Calculated properties

r2SCAN meta-GGA gives KSbS₂ [C2/c, #15] a heat of formation of -0.87 eV/atom.
HSE06 hybrid DFT gives LuOBr [R3̄m, #166] a calculated band-gap energy of 5.13 eV.
r2SCAN meta-GGA predicts that MgCoSi [Cmcm] has a largest atom-resolved magnetic moment of 0.79 μB, a magnetization of 0.00 T, a modulus of the electron spin polarization P(E_F) of 0.0 % and a magnetic energy difference ΔE = E_other − E_FM (lowest-energy other order) of -16 meV per magnetic atom.
r2SCAN meta-GGA gives RbP₃O₈ [C2, #5] a density of 2.25 g/cm3, a signed distance to the hull of all other phases (positive above) of 5 meV per atom and a cohesive energy of 5.05 eV/atom.